Computed values

In the lab, Ge (Fd-3m) shows a bulk modulus of 75 GPa (diamond, single crystal, adiabatic). DFT (r2SCAN) gives diamond-cubic Ge (Fd-3m) a bulk modulus of 72 GPa.
GFN1-xTB (tight binding) predicts that Bi4InTe7 (P-3m1, no. 164) has a bulk modulus of 75 GPa.